Simulation summary

At the B3LYP-D4/C-PCM with no outer waters level, Sb(C4H3O6)(OH)⁻ (aq) (distorted trigonal pyramidal, singlet, ligand bound by 1 alcohol O and 1 carboxyl O, protonated at alcohol O; ligand, in any protonation state: L-tartrate) shows a bond length from Sb to the ligand's alcohol O of 2.019 Å, a length of the bond between Sb and the carboxyl O of the ligand of 2.101 Å and a Sb–OOH distance of 1.984 Å.